formula & space group & case & functional & remark & surface energy [J/m2] \\
\hline
(010) Cu2Al3 surface & C2/m, #12 & 17.5 Å thick film & PBE+D3(BJ) & doubtful: it includes the strain energy of another functional's geometry & 1.7 \\